At the PBEsol level, a Si-for-Al substitution in intermetallic CePd2Al3 (P6/mmm, #191) (dopant: Si, 11.1%) shows an a-axis length of 5.364 Å, a unit-cell parameter c of 4.187 Å, an average distance from the dopant site to its 8 nearest neighbors of 2.627 Å and an atomic volume change ΔΩ/Ω0 of -1.037 %.